Computed values

DFT-LDA gives the trigonal Al2InBP4 (11-20) surface [P3m1] (5.6 Å film) a calculated band gap of 0.30 eV.